First-principles data

[optB88-vdW//r2SCAN+rVV10] pristine Cu(111), reaction [C4H9S]* + Hf(OtBu)4 → OtBu* + [C4H9S]Hf(OtBu)3* (Hf(OtBu)4 = tetrakis(tert-butoxo)hafnium) at a full inhibitor layer of butanethiol (bound by BuSH → C4H9S* + ½ H2; 6.1 per nm²), less one molecule per cell,, 1.48 nm² periodic slab model (remark: not checked against measurements; a higher saddle may lie on the way; a surface atom is drawn up, over an unknown barrier; an inhibitor lifts off the surface, over an unknown barrier; an unconfirmed saddle): ΔE‡ relative to the separated reactants = 1.19 eV, reaction barrier from the adsorbed state = 2.42 eV
[DFT (PBEsol)] Al-for-Ru substitution at the Σ9 (221)[11̄0] STGB of CsCl-type RuAl, antisite coverage of 1 atom per 0.80 nm² (remark: not checked against measurements): min E_seg vs. substitutional solute in bulk RuAl (E_seg < 0: segregation favored) = -0.91 eV
[binary-encounter-Bethe (BEB) theory on Hartree-Fock orbitals with an ωB97M-V threshold] gaseous IrH2F, name: fluorodihydridoiridium (remark: not checked against measurements; Hartree-Fock's electronic state may differ from DFT's): Maxwellian electron-impact ionization rate coefficient at T_e = 2 eV = 1.6e-16 m³/s, Maxwellian electron-impact ionization rate coefficient at T_e = 3 eV = 1.4e-15 m³/s, Maxwellian electron-impact ionization rate coefficient at T_e = 5 eV = 9.3e-15 m³/s, Maxwellian electron-impact ionization rate coefficient at T_e = 10 eV = 5e-14 m³/s
[r2SCAN+rVV10] Hf₀.₅Zr₀.₅O₂:Ca (Pca2₁, 3.12% cation-site substitution, 1.56% of O sites vacant for charge balance), film orientation (111), biaxial strain -2%, one Zr₁₆Hf₁₅CaO₆₃ SQS, switching path: uniform, polar ↔ spacer layer swap (remark: this method missed its lab check; real films switch at far lower fields): intrinsic E_c from the steepest slope of the path (forward) = 8.5 MV/cm, intrinsic coercive field from max. dE/dP along the path, backward switching = 6.1 MV/cm